Calculated properties

At the vdW-DF-cx level, the ZnPdNbTi(110) surface (space group #99) (film thickness 4.0 Å) shows a work function of 3.7 eV. At the r2SCAN+SOC level, the BaAsF(001) surface (space group #63) (film thickness 4.3 Å) shows a work function of 3.5 eV.